{"compound": "Fe₄Pd₃Au", "space_group": "I4/mmm", "method": "DFT-r2SCAN", "calculated bandgap [eV]": 0.0}
{"compound": "Cd₃ZnGe₂Te₄Se₂", "space_group": "R3m", "method": "r²SCAN+rVV10", "calculated bandgap [eV]": 1.1}
{"compound": "Zn₂SnAs₂Se", "space_group": "I4̄m2", "method": "DFT-HSE06", "calculated bandgap [eV]": 1.0}
{"compound": "CsPrCoS₃", "space_group": "Cmcm", "method": "DFT-HSE06", "remark": "4f levels left out", "calculated bandgap [eV]": 2.3}
{"compound": "ZnBe₁₅O₁₆", "space_group": "P4̄m2", "method": "DFT-HSE06", "calculated bandgap [eV]": 4.0}
{"compound": "NiTe2O5", "space_group": "P-1", "method": "r²SCAN+U", "calculated bandgap [eV]": 2.9}
{"compound": "SbP", "space_group": "Pnma", "method": "DFT-HSE06", "calculated bandgap [eV]": 0.3}
{"compound": "Ba₂Nd₇P₆", "space_group": "R3̄m", "method": "r²SCAN+rVV10", "remark": "4f levels left out", "calculated bandgap [eV]": 0.0}
{"compound": "GaV₁₂O₆", "space_group": "R3̄", "method": "DFT-PBEsol", "calculated bandgap [eV]": 0.0}
{"compound": "Cs₃KPdPtC₄", "space_group": "Cm", "method": "DFT-HSE06", "calculated bandgap [eV]": 2.2}
{"compound": "NaMg₂AlSe₄", "space_group": "Pmn2₁", "method": "DFT-r2SCAN", "calculated bandgap [eV]": 3.4}
{"compound": "Au₃SbS₃", "space_group": "R3c", "method": "DFT-HSE06", "calculated bandgap [eV]": 1.7}
{"compound": "orthorhombic perovskite PrRhO₃", "method": "r²SCAN+rVV10", "remark": "4f levels left out", "calculated bandgap [eV]": 0.9}
{"compound": "SiCF₈", "space_group": "P4̄3m", "method": "DFT-HSE06", "calculated bandgap [eV]": 10.6}
{"compound": "NaTaNb₂O₅F₆", "space_group": "C2/c", "method": "r²SCANh", "calculated bandgap [eV]": 4.7}
{"compound": "La6Ni6P16S", "space_group": "Cm", "method": "DFT-r2SCAN", "calculated bandgap [eV]": 0.0}
{"compound": "BeMoN₂", "space_group": "P6₃mc", "method": "r²SCAN+rVV10", "calculated bandgap [eV]": 1.2}
{"compound": "YSb₃Se₆", "space_group": "P2₁/m", "method": "DFT-r2SCAN", "calculated bandgap [eV]": 0.8}
{"compound": "lead carbodiimide", "space_group": "R3̄m", "method": "DFT-HSE06", "calculated bandgap [eV]": 1.8}
{"compound": "GeAsH", "space_group": "P3m1", "method": "DFT-HSE06", "calculated bandgap [eV]": 2.2}
{"compound": "SrCa(O₂)₂", "space_group": "C2/m", "method": "DFT-r2SCAN", "calculated bandgap [eV]": 3.6}
{"compound": "silicon sesquitelluride", "space_group": "P1", "measured": "Si2Te3 (P-31c): band gap = 2.2 eV", "method": "DFT-HSE06", "calculated bandgap [eV]": 2.6}
{"compound": "pyrochlore lutetium dititanate", "space_group": "Fd3̄m", "method": "DFT-HSE06", "calculated bandgap [eV]": 4.4}
{"compound": "In₂Al₃BiSb₄", "space_group": "R3m", "method": "HSE06+D3", "calculated bandgap [eV]": 1.1}
{"compound": "ScP3O9", "space_group": "Cc", "method": "DFT-HSE06", "calculated bandgap [eV]": 7.3}
{"compound": "Cu4Re6Te3S8", "space_group": "R-3c", "method": "DFT-r2SCAN", "calculated bandgap [eV]": 1.1}
{"compound": "V₅SbO₁₅", "space_group": "P4/n", "method": "DFT-HSE06", "calculated bandgap [eV]": 2.2}
{"compound": "CrVO₂(OH)₂", "space_group": "C2/m", "method": "DFT-HSE06", "calculated bandgap [eV]": 2.9}
{"compound": "Cs2RbGaOS2", "space_group": "P21/c", "method": "DD-r²SCANH with spin-orbit coupling", "calculated bandgap [eV]": 4.9}
{"compound": "Na5Bi2Ti4Nb3O7F28", "space_group": "P1", "method": "r²SCANh", "calculated bandgap [eV]": 5.1}
{"compound": "NaLa₂BiSeS", "space_group": "P3̄m1", "method": "DFT-HSE06", "calculated bandgap [eV]": 0.6}
{"compound": "aluminium monotelluride", "space_group": "R3m", "method": "DFT-HSE06", "calculated bandgap [eV]": 1.5}